First-principles data

Si$_{3}$H$_{8}$(ads) → SiH$_{3}$SiH$_{2}$SiH$_{2}$(ads) + H(ads) on NbSi$_{2}$(10$\bar{1}$2) (Si termination, Br precoverage 6.5 nm⁻²), in-plane cell area 1.53 nm² by RPBE//rev-vdW-DF2 (remark: the surface itself rearranges; an adsorbed state may be short-lived; the layer rearranges into a higher form than its reference, and a lower one may exist; the barrier may be far too high, as the top wasn't joined to the reactant; getting through the layer probably has a higher barrier; no saddle, as the path falls straight to the products) → maximum energy along the proposed path relative to the separately adsorbed products 0.49 eV
SiH$_{2}$Cl$_{2}$(ads) → SiHCl$_{2}$(ads) + H(ads) on TaSi$_{2}$(10$\bar{1}$2) (Si termination, Br precoverage 7.9 nm⁻²), in-plane cell area 1.53 nm² by optB88-vdW//rev-vdW-DF2 (remark: the same calculation in rev-vdW-DF2 missed its lab check on clean surfaces' barriers; the surface itself rearranges; the layer rearranges into a higher form than its reference, and a lower one may exist; the layer has a lower arrangement that the search missed; may include a further rebuilding of the surface; the barrier may be far too high, as the top wasn't joined to the reactant; no saddle, as the path falls straight to the products) → maximum energy along the proposed path relative to the separately adsorbed products 1.21 eV